Simulation summary

hexagonal Mg6SeS2Te3 (P-62m) by PET-OMAD-S (machine-learned potential) → energy of mixing from Mg2STe and Mg2SeTe in the P-6m2 structure 0.198 meV/atom